First-principles data

- Ac2ClRh (R-3m, rhombohedral): r2SCAN+rVV10 resistivity times mean free path along worst axis 565 ×10⁻¹⁶ Ω m²
- SrSn(IO3)6 (R-3): r2SCAN formation energy -0.74 eV per atom
- InS6Tb3 (Pnnm, orthorhombic): r2SCAN electron effective mass 0.55 electron masses
- H4Rb6Se (Cmcm, orthorhombic): r2SCAN+rVV10 distance to the next valence band 0.00 eV
- C4H6O2N2 (P21/c, monoclinic): HSE06 calculated band gap 5.85 eV
- As2HfRh7 (I4/mmm, tetragonal): r2SCAN electrons per atom (filled shells, As 4p) 3.3, band centre from the Fermi level (filled shells, As 4p) -5.27 eV
- F6GaInNa2 (R3, rhombohedral): r2SCAN volume 14.8 Å³ per atom
- Cl6InRbZn (P-31c, trigonal): r2SCAN+rVV10 volume 28.9 Å³ per atom